{"compound": "CH2NH2 on Co(0001)", "method": "RPBE//rev-vdW-DF2", "remark": "the same calculation in rev-vdW-DF2 missed its lab check", "formation energy (gas-phase references: CH4, NH3, H2) [eV]": 1.62}
{"compound": "CHCC adsorbed on Ru(10-15)", "method": "optB88-vdW//rev-vdW-DF2", "remark": "the same calculation in rev-vdW-DF2 missed its lab check", "reaction energy of formation from gaseous CH4 and gaseous H2 [eV]": 3.04}
{"compound": "AlH(N(CH3)3) on Cu(111)", "method": "r2SCAN+rVV10//rev-vdW-DF2", "remark": "the same calculation in rev-vdW-DF2 missed its lab check; some starts fell apart, so it may be short-lived", "formation energy taking Al(s), CH4(g), NH3(g) and H2(g) as the reference states [eV]": 1.46}
{"compound": "interstitial oxygen in low-density amorphous InGaZnO4 (5.53 g/cm³)", "system": "at a site where it rests at charge 0 as a peroxide ion, with O bonded to Ga at 1.87 Å, Zn at 1.95 Å, and O bonded to Zn at 1.96 Å, Zn at 2.19 Å, Fermi level at the conduction band minimum, against ½O2", "method": "HSE06 (relaxed in HSE06)", "remark": "a learned potential made the glass; not checked against measurements, and a related check on crystals missed; one site in one model; includes a lasting rearrangement of the glass; the glass itself moved as HSE06 relaxed it", "E_f (q = 0) [eV]": 1.14}